Simulation summary

* NaI (Fm-3m): PBE m_e* 0.27 m_e
* ScGa2AlS6 (R3): r2SCAN m_e* 0.41 m_e
* brookite TiO2 (Pbca), -1% uniaxial strain along [001]: GFN1-xTB (tight binding) (remark: doubtful) m_e* 2.79 m_e; vs expt.: unstrained TiO2 (anatase, I41/amd): electron mass 1 m_e (approximate)
* LaCuOS (P4/nmm), biaxially strained by +1% in the (110) plane: PBE (remark: doubtful) m_e* 0.68 m_e
* cubic Y2O3 (Ia-3), -1% biaxial strain in the (001) plane: PBEsol m_e* 0.53 m_e
* GaSBr, 2D form, +1% in-plane biaxial strain: r2SCAN m_e* 0.34 m_e
* wurtzite GaN (P63mc), biaxially strained by -1% in the (0001) plane: r2SCAN m_e* 0.19 m_e; vs expt.: unstrained GaN (wurtzite, P63mc): electron mass 0.2 m_e (300 K)
* LiPO2 (P4mm): r2SCAN m_e* 0.56 m_e
* Mg4CdSe5 (R3m): PBE m_e* 0.17 m_e
* 2H-Si, +1.6% strain applied along the [0001] axis: GFN1-xTB (tight binding) m_e* 0.55 m_e; vs expt.: unstrained Si (phase not stated): electron mass 0.19 m_e (lowest value of the anisotropic mass)
* YLuSi2O7 (C2), -0.8% uniaxial strain along [001]: TPSS m_e* 0.49 m_e
* Ga3AlAs3Sb (Amm2): PBEsol (remark: doubtful: the gap is so narrow that the bands may be inverted) m_e* 0.04 m_e
* LaBiSc2O6 (P-3m1): AM05 m_e* 0.53 m_e
* GaInAl2N4 (P4/mmm): PBE+D3 m_e* 0.27 m_e
* Al5C3N (P63/mmc), +2% strain along the [0001] axis, no transverse cell relaxation: MS2 m_e* 0.35 m_e
* SrPbTi2O6 (Fm-3m): PBEsol m_e* 0.59 m_e